Simulation summary

Task: estimate the r²SCAN+rVV10 result for Cu3Ge(100) grown on ZnF2(100) (remark: this method failed a lab check: work of separation).
Answer: work of separation 0.573 J/m²

Task: estimate the r²SCAN+rVV10 with HSE06 band edges result for ScPt3(100)/CaS(100), coincidence cell 2 (remark: this method failed a lab check: a barrier's change between two metals on one substrate).
Answer: electron barrier 1.29 eV and hole barrier 2.10 eV

Task: estimate the r²SCAN+rVV10 result for C2/c Ta2O5(100) on P63/mmc WS2(0001).
Answer: work of separation 0.383 J/m², shortest distance across 2.96 Å and interface dipole 0.127 eV

Task: estimate the r²SCAN+rVV10 with HSE06 band edges result for a film of LiH(100) on LiCoO2(0001), coincidence cell 3.
Answer: valence offset (film less substrate) 1.39 eV and conduction offset (film less substrate) 1.10 eV